MACE-MPA-0 (machine-learned potential) run on SrHfP₂ (space group R3̄m, #166), Eu on the Sr site, site fraction 1/7 finished: ΔE_sub = -0.4 eV
PET-OMat-S (machine-learned potential) run on Na₃AuS₂ (space group R3̄c, #167), Mn on the Au site, site fraction 1/4 finished: ΔE_sub = 1.3 eV
DFT-PBEsol run on Si₃GeO₈ (space group R3̄, #148), Sb on the Si site, site fraction 1/6 (remark: doubtful) finished: ΔE_sub = 5.5 eV
PET-OMat-S+D3(BJ) (machine-learned potential) run on Mo₂S₂SeTe (space group P3m1, #156), Bi on the Te site, site fraction 1/4 finished: ΔE_sub = 0.9 eV
DFT-PBE run on Mg₂SSe (space group P4̄m2, #115), I on the Se site, site fraction 1/8 (remark: doubtful: it includes the strain energy of another functional's geometry) finished: ΔE_sub = 2.1 eV
DFT-PBE run on SnAsSe₃, In on the Sn site in a sheet, site fraction 1/6 (remark: doubtful: it includes the strain energy of another functional's geometry) finished: ΔE_sub = 0.0 eV
DFT-r2SCAN run on MgH₂O₂, Li on the Mg site in a sheet, site fraction 1/7 (remark: doubtful: it includes the strain energy of another functional's geometry) finished: ΔE_sub = 4.7 eV
DFT-PBE run on MgZn₂O₃ (space group Cmc2₁, #36), Ni on the Zn site (site 2 of 2), site fraction 1/8 finished: ΔE_sub = 2.3 eV
DFT-PBEsol run on PdIn (space group R3̄m, #166), Sn on the In site, site fraction 1/16 finished: ΔE_sub = 0.1 eV
SevenNet-l3i5 (machine-learned potential) run on Ti₄NbAl₂C₃ (space group R3m, #160), P on the C site (site 1 of 3), site fraction 1/12 finished: ΔE_sub = 0.8 eV
PET-OMat-S+D3(BJ) (machine-learned potential) run on HfZrS₄ (space group P3̄m1, #164), As on the S site (next to 3 Hf), +1.5% (0001) epitaxial strain, dopant fraction 1/16 finished: ΔE_sub = 3.0 eV
DFT-PBE run on LiAsSe₂ (space group C2/m, #12), P on the As site, site fraction 1/8 (remark: doubtful: it includes the strain energy of another functional's geometry) finished: ΔE_sub = 0.2 eV
DFT (LDA) run on Ni₆InAs (space group P4/mmm, #123), Hg on the In site, site fraction 1/4 (remark: doubtful: it includes the strain energy of another functional's geometry) finished: ΔE_sub = 0.9 eV
PET-OMat-S (machine-learned potential) run on shandite-type Co₃InSnS₂, P on the Sn site, site fraction 1/4 finished: ΔE_sub = 0.9 eV
PET-OMAD-S (machine-learned potential) run on SnSiO4 (space group Cmmm), In substituting for Sn, 1 in 4 finished: ΔE_sub = 2.0 eV
DFT-PBE run on W₂SSe₃ (space group P3m1, #156), Te on the Se site (site 2 of 3), site fraction 1/12 (remark: doubtful: it includes the strain energy of another functional's geometry) finished: ΔE_sub = 0.8 eV
DFT-PBEsol run on LuCu₅ (space group I4̄m2, #119), Y on the Lu site, -2% (001) epitaxial strain, dopant fraction 1/4 (remark: doubtful) finished: ΔE_sub = 0.2 eV
DFT-PBE run on Mg2Zn3O5 (space group R3m), As substituting for O (site 3 of 5), 1 in 20 finished: ΔE_sub = 5.0 eV
PBE+D3(BJ) run on ZrMoS4 (space group P-6m2), V substituting for Zr, 1 in 4 finished: ΔE_sub = 1.2 eV
PBE+D3(BJ) run on CdI2-type MgBr2 (space group P-3m1), Se substituting for Br, under -0.5% of biaxial strain in the (0001) plane, 1 in 18 finished: ΔE_sub = 2.8 eV
DFT-PBE run on body-centered cubic Ta, Nb substitutional, site fraction 1/32 (remark: doubtful: it includes the strain energy of another functional's geometry) finished: ΔE_sub = 0.0 eV
DFT-PBE run on rhombohedral BaTiO₃, Fe on the Ti site, site fraction 1/7 finished: ΔE_sub = 6.5 eV
DFT-PBEsol run on Ge₅Si₃ (space group R3m, #160), Mn on the Si site (site 1 of 3), site fraction 1/12 (remark: doubtful) finished: ΔE_sub = 1.9 eV
DFT-PBE run on HfSn₃O₈ (space group Pmmm, #47), Pd on the Sn site (site 2 of 3), site fraction 1/6 (remark: doubtful: it includes the strain energy of another functional's geometry) finished: ΔE_sub = 3.8 eV